DFT results

r2SCAN meta-GGA gives Cr₃Sc₂Ge₄ (Pnma) an E_f of -0.5 eV per atom.

r²SCAN+DMFT at 600 K with a fixed double counting, paramagnetic predicts that Sr9Mo7O24 (R-3) (double counting: fixed, bands: r2scan, kelvin: 600) has a calculated paramagnetic-phase band gap from dynamical mean-field theory of 0.0 eV, a largest long-lived local moment along one axis in paramagnetic DMFT of 1.40 Bohr magnetons and a max. local √⟨m_z²⟩ (DMFT) of 2.06 Bohr magnetons.

r2SCAN meta-GGA gives a (111)-oriented surface of Mo₃VNa₂K₂O₁₂ (P4mm) a specific surface energy of 1.0 J m⁻².

DFT (PBEsol) predicts that TaTiB₂N (P3m1) has an E_f of -1.2 eV per atom.

r2SCAN meta-GGA predicts that Fe₂ZnS₄ (I-4) has a largest atomic magnetic moment of 3.41 Bohr magnetons, a magnetization of 0.00 T and an energetic preference for ferromagnetism over the lowest-lying alternative ordering of -495.6 meV per magnetic atom.

r²SCAN+rVV10 gives B₄CN₄ (P-3m1) a cell volume per atom of 9 Å3/atom.

r²SCAN+rVV10 gives SnSc₂Te₅ (C2/m) an E_f of -0.9 eV per atom.

r²SCAN+rVV10 predicts that InSi₂Sb (P-3m1) has an E_f of 0.1 eV per atom.

r2SCAN meta-GGA gives GaIrFe₂ (P4/mmm) a G of 79 GPa and a Young's modulus of 211 GPa.

r²SCAN+rVV10 gives Ru2P2Se (P21/c) a ρ of 7.44 g/cm3, an energy above the convex hull of competing phases of 117 meV atom⁻¹, a crystal binding energy relative to isolated atoms of 5.20 eV per atom and a density of states at the Fermi level of 0.31 per eV per atom.

r2SCAN meta-GGA gives Fe2PdSi2 (I4/mmm) (no spin) a cell volume per atom of 13 Å3/atom.

r2SCAN meta-GGA predicts that AlSi2C2N (Cmc21) has a cell volume per atom of 10 Å3/atom.

r2SCAN meta-GGA predicts that NbTa₂LaN₆ (P2₁/c) has an E_f of -1.3 eV per atom.

r2SCAN meta-GGA gives Cu₇O₃ (Pmmm) a ρ of 7.42 g/cm3, an energy above the convex hull of competing phases of 31 meV atom⁻¹, a crystal binding energy relative to isolated atoms of 4.01 eV per atom and a density of states at the Fermi level of 0.17 per eV per atom.

r2SCAN meta-GGA predicts that the (001) surface of YCoSi2 (Immm) (no spin) has a vacuum work function of 3.4 eV.

r²SCAN+rVV10 gives Ni4AlPSe4 (P-3m1) an E_f of -0.5 eV per atom.